Computed values

formula	space group	system	functional	remark	result
O'3-NiNaO2	-	-	vdW-DF-cx	doubtful	density of states within about 0.2 eV of the Fermi level 0.212 states/eV per atom; spin polarisation near the Fermi level 92.29 %
TiN	-	(110) face, d_slab = 7.5 Å	PW91	-	density of states within about 0.2 eV of the Fermi level 0.517 states/eV per atom
Ni	Fm-3m	(111) surface, 4.1 Å film	GGA-PBE	-	density of states within about 0.2 eV of the Fermi level 1.931 states/eV per atom; spin polarisation near the Fermi level -81.24 %; largest spin moment on one atom 0.716 μB
hcp Cu	-	(0001) face, d_slab = 8.3 Å	GGA-PBE	-	density of states within about 0.2 eV of the Fermi level 0.352 states/eV per atom
Pd	-	(111) face, d_slab = 9.0 Å	GGA-PBE	-	density of states within about 0.2 eV of the Fermi level 2.192 states/eV per atom
CoAg	P-6m2	(11-20) surface, 6.7 Å film	GGA-PBEsol	-	density of states within about 0.2 eV of the Fermi level 1.137 states/eV per atom; largest spin moment on one atom 1.774 μB
Mn3Ir	P63/mmc	(10-10) surface, 13.3 Å film	LDA	doubtful	density of states within about 0.2 eV of the Fermi level 0.977 states/eV per atom
Bi2Sn6AuPd	P2	(001) face, d_slab = 5.9 Å	r²SCAN	doubtful	density of states within about 0.2 eV of the Fermi level 0.477 states/eV per atom
CuSi2P3	P3m1	(11-20) face, d_slab = 5.6 Å	LDA	-	density of states within about 0.2 eV of the Fermi level 0.446 states/eV per atom
FeAgAs	P4/nmm	(001) face, d_slab = 12.2 Å	GGA-PBE	doubtful	density of states within about 0.2 eV of the Fermi level 0.514 states/eV per atom
NbS2	P-3m1	-	vdW-DF	-	density of states within about 0.2 eV of the Fermi level 0.688 states/eV per atom; mean Fermi velocity 3.908 10⁵ m/s
MnP-type VAs	Pnma	(100) surface, 11.7 Å film	GGA-PBEsol	-	density of states within about 0.2 eV of the Fermi level 0.828 states/eV per atom
BiLaBa	Imm2	-	GGA-PBE	-	density of states within about 0.2 eV of the Fermi level 1.429 states/eV per atom
CoSi2	-	thin film exposing the (111) face, t ≈ 9 Å, outermost Si atoms replaced with Cu	GGA-PBEsol	-	density of states within about 0.2 eV of the Fermi level 0.359 states/eV per atom
SnNbS2Se2	Cm	free-standing 2D crystal, 1 monolayer	LDA	-	density of states within about 0.2 eV of the Fermi level 0.427 states/eV per atom
ScCd3	-	(0001) film, about 7 Å thick, with Mg for the outermost Cd	GGA-PBE	doubtful	density of states within about 0.2 eV of the Fermi level 0.826 states/eV per atom
antifluorite SnMg2	Fm-3m	-	PBE+D3(BJ)	doubtful	density of states within about 0.2 eV of the Fermi level 0.089 states/eV per atom
Al6NiRu	P-6m2	(11-20) face, d_slab = 4.2 Å	LDA	-	density of states within about 0.2 eV of the Fermi level 0.373 states/eV per atom
Co2HfSc	Fm-3m	-	GGA-PBE	-	density of states within about 0.2 eV of the Fermi level 0.466 states/eV per atom; mean Fermi velocity 4.830 10⁵ m/s; spin polarisation near the Fermi level 46.20 %; largest spin moment on one atom 0.803 μB
NiCoSi	F-43m	(110) face, d_slab = 5.7 Å	GGA-PBEsol	-	density of states within about 0.2 eV of the Fermi level 1.472 states/eV per atom; spin polarisation near the Fermi level -60.11 %; largest spin moment on one atom 1.534 μB
TiSi	-	thin film exposing the (100) face, t ≈ 11 Å, outermost Ti atoms replaced with Hf	GGA-PBE	doubtful	density of states within about 0.2 eV of the Fermi level 0.593 states/eV per atom
MoPt2-type Ni2V	-	-	r²SCAN	-	density of states within about 0.2 eV of the Fermi level 0.820 states/eV per atom; mean Fermi velocity 3.621 10⁵ m/s
Zr3CN	R-3	(0001) face, d_slab = 21.1 Å	GGA-PBE	-	density of states within about 0.2 eV of the Fermi level 0.688 states/eV per atom
Co	-	(110) film, about 9 Å thick	GGA-PBE	-	density of states within about 0.2 eV of the Fermi level 1.107 states/eV per atom; spin polarisation near the Fermi level -73.25 %; largest spin moment on one atom 1.843 μB
ZrTiSi2	-	(100) film, about 7 Å thick (on the ordered crystal's own axes)	GGA-PBE	-	density of states within about 0.2 eV of the Fermi level 0.604 states/eV per atom
WGeSi	C2/m	(100) face, d_slab = 8.3 Å	revPBE	-	density of states within about 0.2 eV of the Fermi level 0.531 states/eV per atom
Fe2KAs2	I4/mmm	(101) face, d_slab = 7.2 Å	GGA-PBE	-	density of states within about 0.2 eV of the Fermi level 0.731 states/eV per atom; spin polarisation near the Fermi level -49.19 %; largest spin moment on one atom 2.167 μB
ordered InP0.5Sb0.5	R3m	-	GGA-PBEsol	doubtful	density of states within about 0.2 eV of the Fermi level 0.046 states/eV per atom
CdI2-type PtSe2	-	free-standing 2D crystal, 3 monolayers	GGA-PBE	doubtful	density of states within about 0.2 eV of the Fermi level 0.167 states/eV per atom
Ga2ZrSc	Pmmm	(110) face, d_slab = 7.2 Å	GGA-PBEsol	-	density of states within about 0.2 eV of the Fermi level 0.800 states/eV per atom
Ni2GeSi	Pmn21	(010) surface, 5.4 Å film	LDA	-	density of states within about 0.2 eV of the Fermi level 0.797 states/eV per atom
hcp Fe	P63/mmc	-	GGA-PBE	doubtful	density of states within about 0.2 eV of the Fermi level 1.277 states/eV per atom; mean Fermi velocity 3.592 10⁵ m/s